Calculated properties

Compound	Symmetry	Case	Method	Remark	Strain energy E_s [meV atom⁻¹]	⟨σ_∥⟩ (tension positive) [GPa]
CaHgI2	R-3m	+1.5% (11-20) biaxial strain	PET-OMat-S (machine-learned potential)	-	0.690	0.149
LaNiO2	P4/mmm	-0.8% (001) biaxial strain	LDA+U	doubtful	1.941	-3.263